MoS<sub>4</sub>Zr in P-6m2, No. 187 | vdW-DF-C09 | density of states within about 0.4 eV of the Fermi energy 0.193 states/eV per atom